DFT results

## Tilden's reagent [Pnma, No. 62]
HSE06+D3 results
theoretical band gap: 3.5 eV

## DyHTe [P-6m2]
DFT-PBE results
density: 8.28 g/cm³
energy above competing phases: -97 meV/atom

## ordered TiNBr₀.₅Cl₀.₅ [Pmmn, No. 59], gap: HSE06, wavelength: 589, thickness: 500
r2SCAN+D3 with independent particles and HSE06's gap, where absorption reaches 1 per μm results
photon energy at which absorption reaches 1 per μm: 1.57 eV

## CsCrF5 [Pnma]
r2SCAN+rVV10 results
magnetic moment: 0.0 μB per atom

## P₂O₂Br₈ [P1̄, No. 2]
r2SCAN+rVV10 results
formation energy: -0.7 eV per atom

## Mn₂RbAsS [I4mm, No. 107]
hybrid DFT (HSE06) results
theoretical band gap: 1.6 eV

## TaSr₂O₃N [P4₂/m, No. 84]
r2SCANh results
theoretical least direct gap: 2.02 eV
theoretical band gap with spin-orbit coupling: 2.01 eV
density: 6.76 g/cm³
energy above competing phases: -30 meV/atom

## LiBe2CrO4 [P3m1]
r2SCAN+U results
density: 3.75 g/cm³

## NaTiCl5 [P1], no spin
r2SCAN+U results
theoretical band gap: 2.6 eV

## Sc₂Na₂Sb₂O [I4/mmm, No. 139]
r2SCAN+rVV10 results
shear modulus: 42 GPa
Young's modulus: 105 GPa

## Sn₃CuTi₃Sc₂ [P6₃/mcm, No. 193]
DFT-PBE results
density: 6.17 g/cm³
energy above competing phases: 78 meV/atom
cohesive energy: 4.51 eV/atom
states at Fermi level: 1.04 per eV per atom

## Ho3Ta2B10 [P6/mmm]
DFT-PBE results
shear modulus: 207 GPa
Young's modulus: 472 GPa